Calculated properties

- ThMn12-type ZrFe12 in I4/mmm: DFT-r2SCAN magnetization 2.10 T, spin polarisation at the Fermi level -41 %